Computed values

| formula | symmetry | system | method | result |
|---|---|---|---|---|
| cubic Ba1 Bi1 Hg1 Rb1(110) slab | F-43m | t_film = 5.9 Å | MACE-MPA-0+D3(BJ) (machine-learned potential) | surface energy 0.35 J m⁻² |
| ScRu2Ge2 | I4/mmm | neutral Ge interstitial, 25-atom cell | HSE03 | near-Fermi-level density of states (DOS, window half-width ≈ 0.4 eV) 0.350 states/eV per atom |